DFT results

surface-bound CH<sub>3</sub>CH<sub>2</sub>CH<sub>2</sub>CH<sub>3</sub> on silicon-terminated CoSi<sub>2</sub>(111) by rev-vdW-DF2 → adsorption-induced change in zero-point energy 0.01 eV, adsorbate net charge from Bader charge analysis -0.05 e, Δφ on adsorption at 1.12 nm² per adsorbate -0.11 eV, largest harmonic frequency of the adsorbed species 3001 cm^-1
CH<sub>3</sub>C(CH<sub>2</sub>)CH<sub>3</sub>/Mo(110) by rev-vdW-DF2 → adsorption-induced change in zero-point energy -0.06 eV, adsorbate net charge from Bader charge analysis -0.69 e, Δφ on adsorption at 1.12 nm² per adsorbate -0.55 eV, largest harmonic frequency of the adsorbed species 3001 cm^-1
Ru(cod)(CO)3 adsorbed on Ru(0001), cod: 1,5-cyclooctadiene by rev-vdW-DF2 (remark: a ligand is bound by another atom than usual) → adsorption-induced change in zero-point energy -0.07 eV, adsorbate net charge from Bader charge analysis -1.05 e, Δφ on adsorption at 1.59 nm² per adsorbate -0.74 eV, largest harmonic frequency of the adsorbed species 3060 cm^-1
cod adsorbed on Ir(111), cod: 1,5-cyclooctadiene by rev-vdW-DF2 → adsorption-induced change in zero-point energy -0.03 eV, adsorbate net charge from Bader charge analysis -0.08 e, Δφ on adsorption at 1.03 nm² per adsorbate -1.33 eV, largest harmonic frequency of the adsorbed species 2955 cm^-1